First-principles data

We ran r2SCAN+U on InSnMoO6 (P42nm) and found that its maximum spin moment within an atomic sphere is 0.56 Bohr magnetons, its average spin splitting in the highest 1 eV of occupied states is 0.054 eV, its splitting between spin-up and spin-down bands averaged over the bottom 1 eV of empty states is 0.098 eV and its min E(other magnetic orders) − min E(altermagnetic orders) is 4.6 meV per magnetic atom.
We ran r2SCAN on Cu₂Cr₃SnS₈ (R-3m) and found that its single-crystal elastic constant C11 is 141 GPa, its single-crystal elastic constant C12 is 62.2 GPa, its single-crystal elastic constant C13 is 65.2 GPa, its single-crystal elastic constant C33 is 155 GPa, its single-crystal elastic constant C44 is 38.8 GPa and its single-crystal elastic constant C14 is 3.2 GPa.
We ran r2SCAN with spin–orbit coupling on AgIn₃Te₄ (P-4m2) and found that its valence-band spin splitting is 7 meV, its valence-band spin-splitting coefficient α is 0.23 eV Å, its conduction-band spin splitting is 0.00 meV and its spin-splitting parameter α of the conduction band is 0.27 eV Å.
We ran r2SCAN on Mn₂Rh₉Pd (P4/mmm) and found that its plasma energy is 4.34 eV, its vF,rms is 2.90 ×10⁵ m/s, its bulk resistivity × electron mean free path is 8.38 ×10⁻¹⁶ Ω m², its lowest free-carrier plasma energy is 3.07 eV, its ωp,max is 4.85 eV and its ρλ along the most favorable axis is 6.86 ×10⁻¹⁶ Ω m².